Simulation summary

When Bi$_{4}$GeSe$_{7}$ (P-3m1, #164) is calculated with HSE06, the computed VBM–CBM gap is 0.73 eV. When Mg$_{3}$B$_{5}$C (R32, #155) is calculated with r2SCAN, the computed VBM–CBM gap is 0.00 eV. When Rb2CuZnSiAs3 (Pm) is calculated with r2SCAN+rVV10, the computed VBM–CBM gap is 0.46 eV. When MnCoRuSb (F-43m) is calculated with r2SCAN, the computed VBM–CBM gap is 0.00 eV. When KNa2As (Fm-3m) is calculated with r2SCAN+rVV10, the computed VBM–CBM gap is 1.26 eV. When Li$_{2}$BeGeS$_{4}$ (I-42m, #121) is calculated with HSE06, the computed VBM–CBM gap is 3.01 eV. We ran r2SCAN on W3Re4Ir (P-6m2) and found that its computed VBM–CBM gap is 0.00 eV. We ran HSE06 on CuAu-ordered Ga2SbAs (P-4m2) and found that its computed VBM–CBM gap is 0.66 eV. In the lab, GaAs0.5Sb0.5 (alloy, F-43m) shows a band gap of 0.81 eV.